Computed values

| formula | case | method | remark | log10(k_f/s⁻¹) with zero-point energy correction at 125 °C | log10(k_f/s⁻¹) with zero-point energy correction at 400 °C | decadic logarithm of the ZPVE-corrected rate constant of the reverse reaction in s⁻¹ at 125 °C | decadic logarithm of the ZPVE-corrected rate constant of the reverse reaction in s⁻¹ at 400 °C |
|---|---|---|---|---|---|---|---|
| regular N atom near the interface of Si3N4 on Si(001) | 2.3 Å into the amorphous Si3N4 from interface 2, total charge +1, reaction: H in a bond of the channel → H on the interface's N | HSE06 + transition-state theory with a kT/h prefactor | one path at one site in one model; not checked against measurements | -14.0 | -2.8 | -10.0 | -0.4 |
| oxygen vacancy (V_O) close to the interface of arsenic-terminated GaAs(001) with Al2O3 | 2.2 Å into the amorphous Al2O3 from interface 1, the upper As-terminated (001) face of GaAs against Al2O3, total charge +1, reaction: H in the O vacancy → the vacancy + H on a nearby anion | r2SCAN + transition-state theory with a kT/h prefactor | one path at one site in one model; more than one step, with one saddle converged; not checked against measurements | -11.6 | -1.3 | 10.5 | 11.7 |